compound; symmetry; system; method; remark; result; measured
BaCu2S2; I41/amd, No. 141; (001) biaxial strain, ε = -2%; HSE03; -; theoretical lowest direct band-gap energy E_dir 2.490 eV; unstrained BaCu2S2 (α, Pnma): band gap = 2.3 eV
HfIn; P21/m, No. 11; -; MACE-MPA-0 (machine-learned potential); -; volume per atom 21.8 Å3/atom; -
Mo3Al2Cu3; P-4m2, No. 115; -; PET-OMat-S (machine-learned potential); doubtful: the cell is unstable against strain in DFT; "second-order elastic constant C11 154.0 GPa; second-order elastic constant C12 186.8 GPa; second-order elastic constant C13 157.5 GPa; second-order elastic constant C33 179.2 GPa; second-order elastic constant C44 43.34 GPa"; -
Y4SiGe3O14; Pm, No. 6; -; SOGGA11; doubtful: it includes the strain energy of another functional's geometry; formation enthalpy -2.43 eV per atom; -